DFT results

crystal	system	functional	remark	standard free energy change ΔG° at 25 °C [kJ/mol]
aqueous conversion of [Ti(HPO4)(OH)3(H2O)2]⁻ (distorted octahedral, singlet, ligand bound by 1 phosphoryl O, protonated at phosphoryl O) to [Ti(HPO4)(OH)3]⁻ (trigonal bipyramidal, singlet, ligand bound by 2 phosphoryl O, protonated at phosphoryl O)	balanced by liquid water; ligand, in any protonation state: phosphate	PBE0-D3(BJ)/SMD//B3LYP-D4 with no outer waters	not checked against measurements	-15.2